Computed values

a single Ru adatom on Cu(100) with Zr in a quarter of its top layer by r2SCAN+rVV10 (remark: not checked against measurements; a lower route may have been missed; a lower site may have been missed; the adatom is metastable, as it's lower once it enters or rearranges the surface; it may sink or react before it hops; probably depends on the cell's size; the added element's arrangement is assumed) -> Ea for hopping along the fast-diffusion direction 0.557 eV, adatom–surface atom exchange barrier, Eex 0.093 eV